At the MACE-MPA-0 (machine-learned potential) level, GeScInSe4 (I-4m2) (remark: without LO-TO splitting) shows a highest phonon wavenumber at q = 0 (without LO–TO splitting) of 233 1/cm.